Simulation summary

r2SCAN+rVV10 predicts that anatase TiO₂ with 1 Ti replaced by Si in a supercell of 8 formula units ((001) film at +2% biaxial strain, space group P-42m, the ideal anatase cell's axes a ≤ b) (remark: this method missed its lab check; r2SCAN+rVV10 missed a lab check of how strain shifts anatase's soft mode) has an ω_soft (E ∥ a) of 38 1/cm, a soft phonon frequency for polarization along b of 38 1/cm, a soft-mode frequency along the c axis of 233 1/cm, a fraction of the a-axis ionic permittivity due to the soft mode of 0.30, a fraction of the b-axis ionic permittivity due to the soft mode of 0.30 and a soft-mode fraction of the ionic dielectric constant along c of 0.13.
DFT (LDA) gives a (100)-oriented TiO₂/GeO₂ superlattice in the rutile structure (3 and 3 cation planes in turn, stress-free, space group P2/m, the ideal rutile cell's axes) (remark: the same calculation in r2SCAN+rVV10 missed its lab check; undoped rutile TiO2 comes out much too soft) an ω_soft (E ∥ a) of 269 1/cm, a soft phonon frequency for polarization along b of 222 1/cm, a soft-mode frequency along the c axis of 92 1/cm, a fraction of the a-axis ionic permittivity due to the soft mode of 0.80, a fraction of the b-axis ionic permittivity due to the soft mode of 0.74 and a soft-mode fraction of the ionic dielectric constant along c of 0.38.
DFT (LDA) gives a (001) superlattice of perovskite SrTiO3 and SrHfO3 (1 and 1 cation planes in turn, stress-free, space group Pc, pseudocubic axes a ≤ b) (remark: the same calculation in r2SCAN+rVV10 missed its lab check; the cell is polar, so this may be a frozen ferroelectric's response; its symmetry isn't settled; omits the quantum motion that keeps real SrTiO3 non-polar) an ω_soft (E ∥ a) of -12 1/cm, a soft phonon frequency for polarization along b of -12 1/cm, a soft-mode frequency along the c axis of 189 1/cm, a fraction of the a-axis ionic permittivity due to the soft mode of 0.36, a fraction of the b-axis ionic permittivity due to the soft mode of 0.36 and a soft-mode fraction of the ionic dielectric constant along c of 0.55.
DFT (LDA) predicts that the anatase phase of TiO₂ ((100) film at -3% biaxial strain, space group Imma, the ideal anatase cell's axes) (remark: the same calculation in r2SCAN+rVV10 missed its lab check; its symmetry isn't settled; r2SCAN+rVV10 missed a lab check of how strain shifts anatase's soft mode) has an ω_soft (E ∥ a) of 159 1/cm, a soft phonon frequency for polarization along b of 293 1/cm, a soft-mode frequency along the c axis of 385 1/cm, a fraction of the a-axis ionic permittivity due to the soft mode of 0.90, a fraction of the b-axis ionic permittivity due to the soft mode of 0.54 and a soft-mode fraction of the ionic dielectric constant along c of 0.98.
DFT (LDA) predicts that rutile TiO₂ with 2 Al_Ti and 1 V_O per 16-f.u. cell (lowest arrangement found, (101) film at -1% biaxial strain, space group P1, the ideal rutile cell's axes) (remark: the same calculation in r2SCAN+rVV10 missed its lab check; the rutile cell can't hold a distortion that may lower it; for one orientation of the dopants; the cell is polar, so this may be a frozen ferroelectric's response; r2SCAN+rVV10 missed a lab check of how strain shifts anatase's soft mode; undoped rutile TiO2 comes out much too soft) has an ω_soft (E ∥ a) of 92 1/cm, a soft phonon frequency for polarization along b of 92 1/cm, a soft-mode frequency along the c axis of 68 1/cm, a fraction of the a-axis ionic permittivity due to the soft mode of 0.16, a fraction of the b-axis ionic permittivity due to the soft mode of 0.22 and a soft-mode fraction of the ionic dielectric constant along c of 0.52.
DFT (PBEsol) gives a perovskite CaTiO₃ supercell of 8 formula units with 1 Ca removed and 2 H added interstitially (lowest arrangement found, stress-free, space group P1, pseudocubic axes a ≤ b ≤ c) (remark: the same calculation in r2SCAN+rVV10 missed its lab check; the cell is polar, so this may be a frozen ferroelectric's response) an ω_soft (E ∥ a) of 108 1/cm, a soft phonon frequency for polarization along b of 85 1/cm, a soft-mode frequency along the c axis of 215 1/cm, a fraction of the a-axis ionic permittivity due to the soft mode of 0.21, a fraction of the b-axis ionic permittivity due to the soft mode of 0.42 and a soft-mode fraction of the ionic dielectric constant along c of 0.15.
DFT (LDA) gives perovskite-type SrHfO₃ in which aluminum replaces 1 of the hafnium atoms and fluorine replaces 1 of the oxygen atoms in 8 formula units (lowest arrangement found, stress-free, space group P1, pseudocubic axes a ≤ b ≤ c) (remark: the same calculation in r2SCAN+rVV10 missed its lab check) an ω_soft (E ∥ a) of 183 1/cm, a soft phonon frequency for polarization along b of 232 1/cm, a soft-mode frequency along the c axis of 92 1/cm, a fraction of the a-axis ionic permittivity due to the soft mode of 0.09, a fraction of the b-axis ionic permittivity due to the soft mode of 0.07 and a soft-mode fraction of the ionic dielectric constant along c of 0.12.
DFT (PBEsol) predicts that anatase TiO2 with 2 In for Ti and 1 O vacancy in 8 formula units (lowest arrangement found, stress-free, space group P1, the ideal anatase cell's axes a ≤ b) (remark: the same calculation in r2SCAN+rVV10 missed its lab check; the anatase cell is probably only metastable; the anatase cell is partly reconstructed) has an ω_soft (E ∥ a) of 478 1/cm, a soft phonon frequency for polarization along b of 174 1/cm, a soft-mode frequency along the c axis of 228 1/cm, a fraction of the a-axis ionic permittivity due to the soft mode of 0.13, a fraction of the b-axis ionic permittivity due to the soft mode of 0.09 and a soft-mode fraction of the ionic dielectric constant along c of 0.18.